First-principles data

formula  space group  case  method  remark  result
4H-carborundum  No. 186  nitrogen-titanium pair (N_{i}–Ti_{Si}), 4H polytype, charge 0, spin 1/2, on the quasi-cubic site of Si, about Cs symmetry, nucleus: Si with 4 C at 1.85 to 1.90 Å, 4.14 Å from the atom with the most spin, mean of 2 alike  DD-PBE0 on HSE06 geometries  -  net spin on the atom (in its Voronoi cell) 0.008 electrons
(010)-oriented β-Ga2O3 with a hydroxylated surface, 5.8 terminal and 5.8 bridge-bonded OH per nm²  -  reaction O-H* + GaMe2(OiPr) → O-GaMe(OiPr)* + CH4 (first ligand exchange), 1.37 nm² surface cell  r2SCAN+rVV10  not checked against measurements; other bonds change too  reaction energy (from the separated reactants to the adsorbed products, before desorption) -2.62 eV